Simulation summary

At the r2SCAN level, orthorhombic Ru3Rh5 (Pmm2) shows a formation energy from the elements of 0.01 eV/atom.
At the vdW-DF-C09 level, tetragonal Ti6C2N (P4_2/mnm) (remark: doubtful: it includes the strain energy of another functional's geometry) shows a formation energy from the elements of -1.06 eV/atom.